Simulation summary

We ran PET-MAD-S 1.6 (machine-learned potential) on Zn₃Mg₂SSe₄ (space group R3m, no. 160) ((101̄0)-plane biaxial strain: +1.5%) and found that its strain energy E_s is 3.392 meV per atom and its average in-plane stress (tensile positive) is 1.511 GPa.

When Lu4CO3 (space group Cmmm) (-3% biaxial strain in the (001) plane) is calculated with r²SCAN (remark: doubtful), the strain energy E_s is 29.61 meV per atom.

When MnPd5As (space group P4/mmm) (-2% biaxial strain in the (001) plane) is calculated with PET-OMat-S (machine-learned potential) (remark: not the ground state), the strain energy E_s is 7.532 meV per atom and the average in-plane stress (tensile positive) is -4.032 GPa.

When Mg₂BeSeTe₂ (space group Imm2, no. 44) (+2.4% (010) biaxial strain, out-of-plane dimension fixed) is calculated with PET-OMat-S (machine-learned potential), the strain energy E_s is 9.181 meV per atom and the average in-plane stress (tensile positive) is 2.086 GPa.

We ran PBEsol on Ga₄Co₄Fe₄NbTa₃ (space group P4̄3m, no. 215) ((111)-plane biaxial strain: +1.5%) (remark: doubtful) and found that its strain energy E_s is 7.199 meV per atom.

When NiPd₅Ge₄ (space group Pm, no. 6) (+0.75% strain applied along the [100] axis) is calculated with MACE-MPA-0 (machine-learned potential), the strain energy E_s is 0.075 meV per atom and the uniaxial stress (tension positive) is 0.209 GPa.

When magnesium iron hydride (Mg₂FeH₆) (space group Fm3̄m, no. 225) (+4.5% shear, axes [110] and [001]) is calculated with WC, the strain energy E_s is 2.820 meV per atom and the shear stress is 2.812 GPa.

We ran r2SCAN+D3(BJ) on Sn₃Ti₂S₅Se₅ (space group Cm, no. 8) ((001)-plane biaxial strain: +4.5%) and found that its strain energy E_s is 37.84 meV per atom and its average in-plane stress (tensile positive) is 5.480 GPa.

We ran SevenNet-l3i5 (machine-learned potential) on ZnMgS₂ (space group P4̄m2, no. 115) ((001)-plane biaxial strain: +0.75%) and found that its strain energy E_s is 0.498 meV per atom and its average in-plane stress (tensile positive) is 0.489 GPa.

We ran PET-OMat-S (machine-learned potential) on Ni₆VTa (space group Pmm2, no. 25) ((010)-plane biaxial strain: +1.2%) and found that its strain energy E_s is 3.986 meV per atom and its average in-plane stress (tensile positive) is 4.496 GPa.

We ran PBEsol on wurtzite cadmium oxide (+2% strain applied along the [112̄0] axis) and found that its strain energy E_s is 0.850 meV per atom and its uniaxial stress (tension positive) is 0.844 GPa.

When cadmium metaniobate (CdNb₂O₆) (space group C2/m, no. 12) ((001)-plane biaxial strain: -2.4%) is calculated with PET-OMAD-S (machine-learned potential), the strain energy E_s is 10.55 meV per atom and the average in-plane stress (tensile positive) is -5.270 GPa.